{"compound": "IrO⁺ + O dissociation pathway of isolated IrO₂⁺", "method": "ωB97M-V//ωB97X-D3(BJ)", "remark": "not checked against measurements; unsure, as CCSD(T) disagrees; includes a large, rough spin-orbit shift", "dissociation energy at 0 K [eV]": 3.96}
{"compound": "the gas-phase dissociation Ga(NEt2)2⁺ → Ga(NEt2)⁺ + NEt2", "method": "ωB97M-V//ωB97X-D3(BJ)", "remark": "not checked against measurements", "dissociation energy at 0 K [eV]": 2.56}
{"compound": "Sn(NH₂)⁺ + H dissociation pathway of isolated SnH(NH₂)⁺", "method": "ωB97M-V//ωB97X-D3(BJ)", "remark": "not checked against measurements", "dissociation energy at 0 K [eV]": 0.79}
{"compound": "removal of one neutral hydrogen atom from gaseous SiH₃I⁻ to leave SiH₂I⁻", "method": "ωB97M-V//ωB97X-D3(BJ)", "remark": "not checked against measurements", "dissociation energy at 0 K [eV]": 1.90}